Computed values

formula, space group, system, functional, remark, substitution energy [eV]
ZrSiC2, "R3m, No. 160", "substitutional aluminum impurity at the silicon site, on 1 of 7 sublattice sites", AM05, doubtful: it includes the strain energy of another functional's geometry, 0.93